Simulation summary

Within rev-vdW-DF2, the loss of one H atom from adsorbed NiHCl to the Ni(111) surface, leaving NiCl* and H* is found to have a TS Ni···H distance (bond cleavage) of 2.29 Å, a rigid-slab imaginary frequency at the first-order saddle point, given as a positive number of 507 1/cm, a q$_{Bader}$(ads) at the TS of -0.38 e and a zero-point energy correction to the forward activation energy of -0.06 eV.